DFT results

Within r2SCAN+rVV10, the reaction 2 Sb (top layer) → Sb2(g) + a dimer vacancy (desorption of a group V dimer) at the two atoms of one dimer (bare Sb and bare Sb) on clean Ge(001)-(2×1) surface (cell cross-section 2.56 nm² parallel to the surface) (remark: not checked against measurements) is found to have an E_rxn to fully separated products of 5.36 eV.

Within transition-state theory with Eckart tunneling on ωB97M-V//ωB97X-D3(BJ), the gas-phase oxidative addition Pt(CH3)2(cod) + SiH4 → PtH(SiH3)(CH3)2(cod) (cod: 1,5-cyclooctadiene) (remark: this method missed its lab check on rates; may be far slower at low pressure) is found to have a log₁₀ reaction probability per collision (100 °C, high-pressure limit) of -13.5, a log₁₀ reaction probability per collision (200 °C, high-pressure limit) of -11.6, a log₁₀ reaction probability per collision (300 °C, high-pressure limit) of -10.4 and a log₁₀ reaction probability per collision (400 °C, high-pressure limit) of -9.5.

The reaction Si-N + H2O → Si-OH + H-N of one molecule with one Si-N bond in silicon-rich a-SiN:H ([H] = 13 at.%, cell composition Si52N56H16) (at one 1.73 Å bond picked as typical, with the attacked Si bonded to 1 H, 2 N and 1 Si, and the leaving N to 3 Si at angles of 108° and 127° to the bond, at the transition state) was studied in r2SCAN+rVV10 (remark: the glass is a bond-switching model; the attacked bond doesn't fully break), where its partial charge of the attacked silicon from Bader analysis equals 1.89 e, its Bader charge of the leaving nitrogen equals -2.20 e, its Bader effective charge of the O atom originating from the molecule equals -1.42 e and its transferred-H Bader charge equals 0.59 e.

a 5-layer stack of BN in Ab Bc Ab Ba Ab stacking (atomic planes listed from the bottom, A/B/C for anions and a/b/c for cations) was studied in rev-vdW-DF2 (remark: not checked against measurements), where its perpendicular separation of neighbouring atomic planes across the gap between layers 1 and 2 from the bottom equals 3.272 angstrom, its perpendicular separation of neighbouring atomic planes across the gap between layers 2 and 3 from the bottom equals 3.258 angstrom, its perpendicular separation of neighbouring atomic planes across the gap between layers 3 and 4 from the bottom equals 3.271 angstrom and its perpendicular separation of neighbouring atomic planes across the gap between layers 4 and 5 from the bottom equals 3.284 angstrom.

Within HISS, interstitial H in the Al2O3/Si(001) interface region (0.2 Å into the Si from interface 2, the lower (001) face of Si against Al2O3, bonded to 1 O at charge +1, bonded to 1 Si at charge -1) (remark: one site in one model; a metastable level in HSE06; not converged with the cell's size; its depth differs with its charge; the same calculation in HSE06 missed its lab check) is found to have a Fermi energy relative to the Si VBM at which charge states +1 and 0 are equally stable of 1.41 eV.

CoSi2 (No. 225) (cubic fluorite, shear plane (111), shear direction [-1-12], all other σij = 0) was studied in DFT-r2SCAN (remark: past the peak, where the crystal may have given way; past the first instability in r2SCAN), where its shear-induced dilatation at 42.9% shear strain equals -2.2 %.

Within optB88-vdW//rev-vdW-DF2, the reaction CH3CH2CH2C* → CH3CH2CHC* + H* on Si-terminated NbSi2(10-12) (remark: not checked against measurements) is found to have a reaction energy at infinite separation of the adsorbed species of -0.01 eV.

Within rev-vdW-DF2, Co(CO) on Co/Si-terminated CoSi(100) (remark: this method missed its lab check) is found to have a formation energy referenced to solid Co and gas-phase CH4, H2O and H2 of 1.70 eV.

Within ωB97M-V//r2SCAN+rVV10, the ligand transfer F* + Hacac → acac* + HF, which hands acac to a top Zr atom (originally bonded to 5 F and 3 O) on ZrO2(-111) (monoclinic, fluorinated surface, 18.0 F/nm²) (simulation cell with a 1.33 nm² cross-section parallel to the surface) (remark: r2SCAN+rVV10 missed its lab check on barriers; other bonds change too; the barrier may be largely the molecule's release from another site; the starting site has a lower form; the surface is metastable, as it has a lower form) is found to have an Ea,rev (from the adsorbed products) of 0.62 eV and an overall barrier including desorption (largest rise from any state to a later one) of 1.02 eV.

gaseous Pd(PF3)⁺ (doublet, cation of: (trifluorophosphine)palladium) was studied in ωB97X-D3(BJ), where its zero-point energy equals 0.295 eV, its lowest harmonic vibrational wavenumber equals 150 1/cm and its highest vibrational frequency in the harmonic approximation equals 1019 1/cm.

Within DFT-r2SCAN, an In atom (bonded to 5 O; to 4 O without the defect; 3.44 Å from the defect) at interstitial H (charge -1; as H on metal; nearest metals Zn at 1.7 Å, Zn at 1.7 Å, Ga at 2.8 Å, Zn at 3.0 Å and In at 3.1 Å) in In-Ga-Zn oxide (amorphous, 5:1:6 metal atomic ratio) (remark: not checked against measurements; a learned potential made the glass; usually not the lowest form at this charge; without the cell's charged background, about 0.2 eV higher per unit of positive charge; with the core hole its sign may differ) is found to have an initial-state contribution to the In 1s binding energy shift from the average over In atoms in the defect-free film of -0.14 eV and an In 1s BE shift (initial state only, same atom, defective minus pristine) of -0.16 eV.

Within HSE06 on r2SCAN geometries, an O atom (bonded to 1 Ga and 2 Zn; 1.49 Å from the defect) at interstitial H (charge -1; as a hydroxyl; nearest metals Ga at 2.4 Å, Zn at 2.5 Å, In at 2.6 Å, Zn at 2.7 Å and Ga at 3.1 Å) in In-Ga-Zn oxide (amorphous, 2:1:1 metal atomic ratio) (remark: such values missed their lab check; a learned potential made the glass; metals trap two of the electrons, and in HSE06 such forms are almost never as stable as charge +1; includes a lasting rearrangement of the glass) is found to have a ¹⁷O QCC (C_Q) of 3.75 MHz.

Within RPBE//r2SCAN+rVV10, the reaction Cl* + H* → HCl(g) (recombinative desorption) at neighbouring atoms of two dimers in one row (Si-Cl and Si-H) on Si(001)-2×1:H (otherwise fully H-covered) at +3.0% in-plane strain (cell cross-section 2.51 nm² parallel to the surface) (remark: r2SCAN+rVV10 missed its lab check on barriers) is found to have an activation barrier of 2.70 eV, an activation energy of the reverse reaction starting from the adsorbed products of -0.12 eV and an overall energy barrier including desorption (largest rise from any state to a later one) of 2.82 eV.

ZnO (P63mc) with Ge on 2.08% of the Zn sites (8.8×10²⁰ cm⁻³) (periodic array of neutral dopants, at the undoped r2SCAN lattice) was studied in DFT-r2SCAN (remark: the same calculation in HSE06 missed its lab check), where its relative change in optical effective mass due to spin-orbit coupling for the undoped host with rigid bands at the same electron density equals 0.0 %.

An O atom (neighbours Zn at 1.89 Å (which has 4 O), Zn at 2.00 Å (4 O), In at 2.06 Å (6 O), Zn at 2.22 Å (5 O)) in In-Ga-Zn oxide (amorphous, 2:1:2 metal atomic ratio) (no defects, quench no. 4, restructured to lower energy, spectral broadening 1 eV, energy calibration based on the experimental peak position of ZnO) was studied in r2SCAN with a full core hole (remark: such values missed their lab check; a learned potential made the glass), where its O K-edge absorption onset at a cross section of 0.25 Mb equals 531.84 eV, its E_centroid (O K-edge XAS, 528–548 eV) equals 538.45 eV, its energy position of peak 1 of 2 in the O K-edge X-ray absorption near-edge structure equals 534.4 eV and its O K-edge absorption peak energy (2nd of 2 peaks) equals 540.3 eV.

Within r2SCAN-D4//ωB97X-D3(BJ), the gas-phase DEA channel GeCl3(NiPr2) + e⁻ → GeCl3⁻ + NiPr2 (remark: not checked against measurements) is found to have a thermodynamic threshold energy at 0 K of -1.04 eV.

Within r2SCAN ΔSCF on r2SCAN+rVV10 geometries, a C atom (in C12H14Hf; bonded to 3 H and C; 2.4 Å above the adsorbate-free surface's top heavy atom) of the adsorbed product of the step O-H* + O-Hf(MeCp)2(OMe)* → (O)2Hf(MeCp)2* + MeOH (earlier: Hf(MeCp)2Me(OMe) binds at O-H and loses Me as CH4) on hydroxylated (-111) surface of monoclinic HfO2 with 2.3 terminal and 2.3 bridging OH groups per nm² (adsorption density 0.76 nm⁻²) (remark: not checked against measurements; the product may have lower forms) is found to have a core-level C 1s binding-energy shift (relative to C bonded to 3 H and C in gaseous Hf(MeCp)2Me(OMe)) of -0.29 eV, an initial-state part of the C 1s shift (relative to C bonded to 3 H and C in gaseous Hf(MeCp)2Me(OMe)) of 0.56 eV and a final-state (screening) part of the C 1s shift (relative to C bonded to 3 H and C in gaseous Hf(MeCp)2Me(OMe)) of -0.85 eV.

The reaction O-GaMe2* + N2O → O-GaMe(OMe)* + N2 (oxidant's insertion; following O-H* + GaMe3 → O-GaMe2* + CH4; the grafted Ga is bonded to one O and one OH of the surface) on hydroxylated β-Ga2O3(010) with 5.8 terminal and 5.8 bridging OH/nm² (cell cross-section 1.37 nm² parallel to the surface) was studied in transition-state theory on ωB97M-V//r2SCAN+rVV10 (remark: not checked against measurements), where its log₁₀ of the rate of crossing the barrier from the gas, per free site, in s⁻¹, at p = 1 Torr and T = 100 °C equals -23.7, its log₁₀ of the rate of crossing the barrier from the gas, per free site, in s⁻¹, at p = 1 Torr and T = 200 °C equals -18.0, its log₁₀ of the rate of crossing the barrier from the gas, per free site, in s⁻¹, at p = 1 Torr and T = 300 °C equals -14.3, its log₁₀ of the rate of crossing the barrier from the gas, per free site, in s⁻¹, at p = 1 Torr and T = 400 °C equals -11.6, its log10 of the surface reaction rate constant in s⁻¹, starting from the adsorbed state, at 100 °C equals -18.6 and its log10 of the surface reaction rate constant in s⁻¹, starting from the adsorbed state, at 200 °C equals -11.9.

Within PBE0-D3(BJ)//ωB97X-D3(BJ), the gas-phase dissociation ZnEt(SiMe3) → Zn(SiMe3) + C2H5 (remark: not checked against measurements) is found to have a BDE(0 K) of 2.54 eV.

Within one-shot HSE06 on r2SCAN+rVV10 orbitals and geometries, an unsupported (101) nanosheet comprising 6 cationic layers of t-HfO2 (P42/nmc) (indexed to lattice parameters 3.6, 3.6 and 5.2 Å, clean slab, each 45 Å² surface cell containing 1 O vacancy and 1 Be on second-cation-layer Hf sites) (remark: not checked against measurements; the doped film is only metastable) is found to have a solution energy (taking up wurtzite BeO and giving off monoclinic HfO2) of 1.201 eV per Be.

HCl attack on an Y(OH)2(H2O)-OY(OH)2(H2O) cluster representing Y2O3 with Y–O bond rupture in aqueous medium (3 extra explicit H2O, [preassociated etchant] = 1 M, via initial coordination of the entering group to the metal) was studied in ωB97M-V/C-PCM//B3LYP-D4 (remark: this method missed its lab check; the metal has fewer neighbors than in many solids, so may react far more easily than its film; the metal may hold too few waters; ωB97M-V's barriers on metals are below measured ones; forms with a further bridge, which can be much lower, were left out), where its largest free energy barrier at 25 °C measured from the reactants or any preceding minimum equals 52.0 kJ/mol and its common logarithm of the transition-state theory (TST) rate per bond per second with 1 molar pre-associated etchant at 25 °C equals 3.7.

The reaction SiH4(g) → SiH3* + H* (dissociative adsorption) at the two atoms of one dimer (bare As and bare As) on clean β2(2×4)-reconstructed GaAs(001) (top-layer dimer, 2.55 nm² cell) was studied in rev-vdW-DF2//r2SCAN+rVV10 (remark: r2SCAN+rVV10 missed its lab check on barriers; a lower path may exist), where its ΔE‡ (from the adsorbed state) equals 1.92 eV, its TS energy vs. separated reactants equals 1.64 eV, its reverse barrier equals 1.18 eV and its maximum uphill energy along the reaction pathway, from any state to any later one equals 1.92 eV.

An ordered monolayer of the phosphonic acid C11H25O4P (R-PO(OH)2 → RPO3H* + H*, R = 11-hydroxyundecyl, H* on a surface anion) on bare Cu2O(111) (3.23 molecules per nm², 1 per cell) was studied in BEEF-vdW on rev-vdW-DF2 geometries (remark: not checked against measurements; a non-stoichiometric surface may be more stable; includes a rearrangement of the surface), where its per-molecule reaction energy ΔEr (from the uncoated surface and gaseous reactant, ΔEr < 0 favorable) equals -2.74 eV.

Within HSE06 on r2SCAN+rVV10 geometries, Fe-substituted polar orthorhombic Hf0.5Zr0.5O2 with Fe on 6.25% of cation sites and 1.56% of the O sites vacant to compensate it (fully relaxed, one Hf15Zr15Fe2O63 SQS, lowest unconstrained polarization switching pathway found for 32 f.u.) is found to have a calculated bandgap (at the transition state) of 4.00 eV.

Within a collision-limit estimate on ωB97M-V//PBE0-D3(BJ), the gas-phase reaction MgCpF → MgCp + F (remark: not checked against measurements) is found to have a common logarithm of an upper bound on the high-pressure-limit rate constant in s⁻¹ at 200 °C of -48.8, a common logarithm of an upper bound on the high-pressure-limit rate constant in s⁻¹ at 300 °C of -37.4 and a common logarithm of an upper bound on the high-pressure-limit rate constant in s⁻¹ at 400 °C of -29.3.

Within DFT-r2SCAN, an O atom (bonded to 3 In and 1 Ga; 2.86 Å from the defect) at an O vacancy holding one H (charge -1; as H on metal; the missing O was bonded to 3 Ga; nearest metals In at 1.6 Å, Zn at 1.7 Å, In at 2.6 Å, Ga at 2.7 Å and Zn at 3.9 Å) in In-Ga-Zn oxide (amorphous, 1:2:1 metal atomic ratio) (remark: such values missed their lab check; a learned potential made the glass; metals trap two of the electrons, and in HSE06 such forms are almost never as stable as charge +1; the sign means little, as η is near 1) is found to have a ¹⁷O QCC (C_Q) of -2.48 MHz and a ηQ of 0.99.

The carbon-hydrogen pair (C_O–H_i) in α-quartz O2Si (No. 154) (charge -1, atom: Si with 3 O at 1.65 to 1.66 Å and 1 C at 1.73 Å, 1.7 Å from the defect) was studied in DFT-r2SCAN, where its net Bader charge on Si in the ground state equals 3.09 e and its defect-induced change in the Bader charge on silicon equals -0.14 e.

An In atom (neighbours O at 2.13, 2.15, 2.17, 2.18, 2.22 and 2.45 Å; nearest metal In at 3.22 Å; 4.48 Å from the defect) at an O vacancy (charge +1; the missing O was bonded to 2 In and 1 Zn; nearest metals In at 2.0 Å, In at 2.0 Å, Zn at 2.2 Å, Zn at 3.1 Å and Ga at 3.1 Å) in low-density amorphous InGaZnO4 (5.24 g/cm³) was studied in LAK on r2SCAN geometries (remark: not checked against measurements; a learned potential made the glass; the isotropic part lacks core polarization; this form is never the stable one in HSE06), where its isotropic ¹¹⁵In HFCC equals 72.0 MHz, its principal hyperfine parameter Aii of ¹¹⁵In (smallest in magnitude) equals 70.2 MHz, its ¹¹⁵In A-tensor principal value (middle by absolute value) equals 70.6 MHz and its largest-magnitude principal value of the ¹¹⁵In hyperfine tensor equals 75.3 MHz.

the gas-phase reaction Ru(EtCp)Me(CO)2 + H2 → RuHMe(CO)2 + EtCpH was studied in transition-state theory on PBE0-D3(BJ) (remark: not checked against measurements; the saddle lies below the separated products; oxidative addition wasn't searched), where its log10(k_obs/s⁻¹) under pseudo-first-order conditions, 100 Pa co-reactant, 200 °C equals -18.8, its log10(k_obs/s⁻¹) under pseudo-first-order conditions, 100 Pa co-reactant, 300 °C equals -14.8 and its log10(k_obs/s⁻¹) under pseudo-first-order conditions, 100 Pa co-reactant, 400 °C equals -12.0.

Within CCSD(T)//ωB97X-D3(BJ), the gas-phase dissociative electron attachment e⁻ + NEt2 → NEt⁻ + C2H5 (parent molecule: diethylaminyl radical) (remark: not checked against measurements; spin-contaminated) is found to have a thermodynamic threshold energy at 0 K of 2.91 eV.

gaseous GeH2Ph (name: dihydrido(phenyl)germanium) was studied in ωB97M-V without VV10//ωB97X-D3(BJ) (remark: not checked against measurements), where its orientationally averaged static electronic polarizability equals 16.1 Å^3.

Within harmonic transition-state theory on RPBE//rev-vdW-DF2, the reaction Hacac* → acac* + H* on Pt(111) (Hacac: acetylacetone (enol), acac: acetylacetonate) is found to have a lg(k_rev/s⁻¹) at 300 °C, site-normalised, unit coverages of 12.7 and a log10 of the reactive sticking coefficient at 300 °C of -12.5.